According to DFT-r2SCAN, Cu2SnSeS2 (space group Cc) has a formation energy of -0.40 eV atom⁻¹.
At the DFT-HSE06 level, BeCo₂Si (space group P4/mmm) shows a formation energy of -0.31 eV atom⁻¹.
At the optB86b-vdW level, CuSiTa (space group P6₃/mmc) (remark: doubtful: it includes the strain energy of another functional's geometry) shows a formation energy of -0.19 eV atom⁻¹.
According to DFT (LDA), CaO₈Pt₄ (space group R-3m) (remark: doubtful: it includes the strain energy of another functional's geometry) has a formation energy of -1.06 eV atom⁻¹.